First-principles data

gaseous SiH3(OSiMe3), name: (trimethylsiloxy)silane by binary-encounter-Bethe (BEB) theory on G0W0 levels//ωB97X-D3(BJ) (remark: not checked against measurements) → 12 eV total electron ionisation (EI) cross-section 0.270 Å², 15 eV total electron ionisation (EI) cross-section 1.97 Å², 20 eV total electron ionisation (EI) cross-section 6.43 Å², 30 eV total electron ionisation (EI) cross-section 12.7 Å², 50 eV total electron ionisation (EI) cross-section 17.6 Å², 70 eV total electron ionisation (EI) cross-section 18.5 Å²
gaseous YCl3(thf), name: trichloro(tetrahydrofuran)yttrium by binary-encounter-Bethe (BEB) theory on Hartree-Fock orbitals with an ωB97M-V threshold (remark: not checked against measurements) → 12 eV total electron ionisation (EI) cross-section 0.217 Å², 15 eV total electron ionisation (EI) cross-section 2.92 Å², 20 eV total electron ionisation (EI) cross-section 8.18 Å², 30 eV total electron ionisation (EI) cross-section 15.6 Å², 50 eV total electron ionisation (EI) cross-section 22.0 Å², 70 eV total electron ionisation (EI) cross-section 23.5 Å²
gaseous GaBr3, name: gallium tribromide by binary-encounter-Bethe (BEB) theory on G0W0 levels//ωB97X-D3(BJ) (remark: not checked against measurements) → 12 eV total electron ionisation (EI) cross-section 0.469 Å², 15 eV total electron ionisation (EI) cross-section 3.05 Å², 20 eV total electron ionisation (EI) cross-section 6.96 Å², 30 eV total electron ionisation (EI) cross-section 11.5 Å², 50 eV total electron ionisation (EI) cross-section 14.6 Å², 70 eV total electron ionisation (EI) cross-section 14.9 Å²
gaseous SnCl3(hfac), name: trichloro(hexafluoroacetylacetonato)tin by binary-encounter-Bethe (BEB) theory on G0W0 levels//ωB97X-D3(BJ) (remark: not checked against measurements) → 12 eV total electron ionisation (EI) cross-section 0.139 Å², 15 eV total electron ionisation (EI) cross-section 2.33 Å², 20 eV total electron ionisation (EI) cross-section 7.55 Å², 30 eV total electron ionisation (EI) cross-section 16.9 Å², 50 eV total electron ionisation (EI) cross-section 26.2 Å², 70 eV total electron ionisation (EI) cross-section 29.2 Å²
gaseous GeMe3(O2CH), name: (formato)trimethylgermane by binary-encounter-Bethe (BEB) theory on Hartree-Fock orbitals with an ωB97M-V threshold (remark: not checked against measurements) → 12 eV total electron ionisation (EI) cross-section 0.227 Å²
gaseous TeO2, name: tellurium dioxide by binary-encounter-Bethe (BEB) theory on Hartree-Fock orbitals with an ωB97M-V threshold (remark: not checked against measurements) → 12 eV total electron ionisation (EI) cross-section 0.0781 Å², 15 eV total electron ionisation (EI) cross-section 0.624 Å²
gaseous AlO2, name: aluminium dioxide by binary-encounter-Bethe (BEB) theory on Hartree-Fock orbitals with an ωB97M-V threshold (remark: not checked against measurements) → 12 eV total electron ionisation (EI) cross-section 0.260 Å², 15 eV total electron ionisation (EI) cross-section 0.908 Å², 20 eV total electron ionisation (EI) cross-section 2.07 Å²
gaseous Si(tBu)Cl3, name: (tert-butyl)trichlorosilane by binary-encounter-Bethe (BEB) theory on G0W0 levels//ωB97X-D3(BJ) (remark: not checked against measurements) → 12 eV total electron ionisation (EI) cross-section 0.179 Å², 15 eV total electron ionisation (EI) cross-section 2.65 Å², 20 eV total electron ionisation (EI) cross-section 8.49 Å², 30 eV total electron ionisation (EI) cross-section 16.7 Å², 50 eV total electron ionisation (EI) cross-section 23.2 Å², 70 eV total electron ionisation (EI) cross-section 24.3 Å²
gaseous NbF5(SMe2), name: (dimethyl sulfide)pentafluoroniobium by binary-encounter-Bethe (BEB) theory on Hartree-Fock orbitals with an ωB97M-V threshold (remark: not checked against measurements) → 12 eV total electron ionisation (EI) cross-section 0.214 Å², 15 eV total electron ionisation (EI) cross-section 0.720 Å², 20 eV total electron ionisation (EI) cross-section 2.72 Å², 30 eV total electron ionisation (EI) cross-section 7.81 Å², 50 eV total electron ionisation (EI) cross-section 13.0 Å², 70 eV total electron ionisation (EI) cross-section 15.0 Å²
gaseous Ge(SiCl3)Cl3, name: trichloro(trichlorosilyl)germane by binary-encounter-Bethe (BEB) theory on G0W0 levels//ωB97X-D3(BJ) (remark: not checked against measurements) → 12 eV total electron ionisation (EI) cross-section 0.135 Å², 15 eV total electron ionisation (EI) cross-section 2.89 Å², 20 eV total electron ionisation (EI) cross-section 9.27 Å², 30 eV total electron ionisation (EI) cross-section 17.8 Å², 50 eV total electron ionisation (EI) cross-section 24.4 Å², 70 eV total electron ionisation (EI) cross-section 25.3 Å²
gaseous SiHMe2Cl, name: chlorodimethylsilane by binary-encounter-Bethe (BEB) theory on Hartree-Fock orbitals with an ωB97M-V threshold (remark: not checked against measurements) → 12 eV total electron ionisation (EI) cross-section 0.162 Å², 15 eV total electron ionisation (EI) cross-section 1.21 Å²
gaseous AsH3, name: arsine by binary-encounter-Bethe (BEB) theory on G0W0 levels//ωB97X-D3(BJ) (remark: not checked against measurements) → 12 eV total electron ionisation (EI) cross-section 0.291 Å², 15 eV total electron ionisation (EI) cross-section 1.16 Å², 20 eV total electron ionisation (EI) cross-section 2.63 Å², 30 eV total electron ionisation (EI) cross-section 4.43 Å², 50 eV total electron ionisation (EI) cross-section 5.44 Å², 70 eV total electron ionisation (EI) cross-section 5.40 Å²
gaseous SrF2, name: strontium difluoride by binary-encounter-Bethe (BEB) theory on G0W0 levels//ωB97X-D3(BJ) (remark: not checked against measurements) → 12 eV total electron ionisation (EI) cross-section 0.0262 Å², 15 eV total electron ionisation (EI) cross-section 0.851 Å², 20 eV total electron ionisation (EI) cross-section 2.16 Å², 30 eV total electron ionisation (EI) cross-section 3.86 Å², 50 eV total electron ionisation (EI) cross-section 5.43 Å², 70 eV total electron ionisation (EI) cross-section 5.95 Å²
gaseous RhH2F, name: fluorodihydridorhodium by binary-encounter-Bethe (BEB) theory on Hartree-Fock orbitals with an ωB97M-V threshold (remark: not checked against measurements; a species has a lower, rearranged form) → 12 eV total electron ionisation (EI) cross-section 0.130 Å²
gaseous SbF2Br, name: bromodifluoroantimony by binary-encounter-Bethe (BEB) theory on G0W0 levels//ωB97X-D3(BJ) (remark: not checked against measurements) → 12 eV total electron ionisation (EI) cross-section 0.192 Å², 15 eV total electron ionisation (EI) cross-section 1.25 Å², 20 eV total electron ionisation (EI) cross-section 3.44 Å², 30 eV total electron ionisation (EI) cross-section 6.60 Å², 50 eV total electron ionisation (EI) cross-section 9.24 Å², 70 eV total electron ionisation (EI) cross-section 9.91 Å²
gaseous In(CH2tBu)Cl2, name: dichloro(neopentyl)indium by binary-encounter-Bethe (BEB) theory on G0W0 levels//ωB97X-D3(BJ) (remark: not checked against measurements) → 12 eV total electron ionisation (EI) cross-section 0.471 Å², 15 eV total electron ionisation (EI) cross-section 3.38 Å², 20 eV total electron ionisation (EI) cross-section 9.21 Å², 30 eV total electron ionisation (EI) cross-section 17.3 Å², 50 eV total electron ionisation (EI) cross-section 23.9 Å², 70 eV total electron ionisation (EI) cross-section 25.2 Å²
gaseous CHF2, name: difluoromethyl radical by binary-encounter-Bethe (BEB) theory on G0W0 levels//ωB97X-D3(BJ) (remark: not checked against measurements) → 12 eV total electron ionisation (EI) cross-section 0.0780 Å², 15 eV total electron ionisation (EI) cross-section 0.201 Å², 20 eV total electron ionisation (EI) cross-section 0.692 Å², 30 eV total electron ionisation (EI) cross-section 2.05 Å², 50 eV total electron ionisation (EI) cross-section 3.55 Å², 70 eV total electron ionisation (EI) cross-section 4.18 Å²
gaseous SiCl3I, name: trichloroiodosilane by binary-encounter-Bethe (BEB) theory on G0W0 levels//ωB97X-D3(BJ) (remark: not checked against measurements) → 12 eV total electron ionisation (EI) cross-section 0.534 Å², 15 eV total electron ionisation (EI) cross-section 2.90 Å², 20 eV total electron ionisation (EI) cross-section 7.46 Å², 30 eV total electron ionisation (EI) cross-section 13.3 Å², 50 eV total electron ionisation (EI) cross-section 17.4 Å², 70 eV total electron ionisation (EI) cross-section 17.7 Å²